Formula, Symmetry, Functional, Result
Fe3Ni, Fm-3m, r²SCAN, largest atomic magnetic moment 3.05 Bohr magnetons; volume magnetization μ0M 2.36 T; absolute spin polarisation at the Fermi level 60 %; energy advantage of parallel spin alignment over the best alternative arrangement 200 meV per magnetic atom
Cr3SiV, R3m, r²SCAN, largest atomic magnetic moment 2.10 Bohr magnetons; volume magnetization μ0M 0.00 T; energy advantage of parallel spin alignment over the best alternative arrangement -146 meV per magnetic atom